First-principles data

compound	symmetry	functional	result
cubic zinc telluride	F-43m	r2SCAN	maximum phonon frequency (216-site supercell, no LO-TO splitting) 204 cm⁻¹
baddeleyite (zirconium dioxide)	-	r2SCAN	maximum phonon frequency (144-site supercell, no LO-TO splitting) 806 cm⁻¹
rutile TiO2	P42/mnm	r2SCAN	maximum phonon frequency (144-site supercell, no LO-TO splitting) 835 cm⁻¹
sinoite (disilicon dinitride oxide)	-	r2SCAN	maximum phonon frequency (160-site supercell, no LO-TO splitting) 1209 cm⁻¹